First-principles data

MACE-MPA-0 (machine-learned potential) gives Al4NP2Sb (space group P-4m2) (remark: without LO-TO splitting) a top optical phonon of 490 cm-1.
DFT-PBEsol gives SnCGeSi5 (space group Pmm2) (+4.5% shear strain between [001] and [010]) (remark: without LO-TO splitting) a top optical phonon of 672 cm-1.
DFT-HSE06 gives gamma-TiAl (sheared by +1.2% between the [001] and [110] axes) (remark: without LO-TO splitting) a top optical phonon of 301 cm-1.
DFT-PBEsol predicts that rhombohedral Pb4SnSe2Te3 (space group R3m) (remark: without LO-TO splitting) has a top optical phonon of 139 cm-1.
PET-MAD-S 1.6 (machine-learned potential) gives BaMgHg2Al2 (space group P-3m1) (remark: without LO-TO splitting) a top optical phonon of 249 cm-1.
GFN1-xTB (tight binding) predicts that trigonal Mo4S2Se5Te (space group P3m1) (remark: doubtful: it relaxed to a cell whose proportions differ from the given one's by over 8%; without LO-TO splitting) has a top optical phonon of 312 cm-1.
DFT-HSE06 predicts that cubic LiZrCu4 (space group F-43m) (sheared by +4.5% between the [110] and [001] axes) (remark: without LO-TO splitting) has a top optical phonon of 372 cm-1.
DFT-r2SCAN predicts that trigonal K3HCl2 (space group P-3m1) (uniaxial strain ε = +1.5% along [11-20]) (remark: without LO-TO splitting) has a top optical phonon of 626 cm-1.
rVV10 gives monoclinic VSeCl (space group C2/m) (cell parameters taken from VSCl) (remark: without LO-TO splitting) a top optical phonon of 380 cm-1.
DFT (LDA) predicts that Heusler FeCo2Sn (remark: without LO-TO splitting) has a top optical phonon of 245 cm-1.
DFT-r2SCAN predicts that tetragonal La2AsN (space group P4/mmm) (remark: without LO-TO splitting) has a top optical phonon of 208 cm-1.
HSE06+D3(BJ) predicts that trigonal Hf2PtS5Se (space group P3m1) (uniaxial strain ε = +2% along [1-100]) (remark: without LO-TO splitting) has a top optical phonon of 355 cm-1.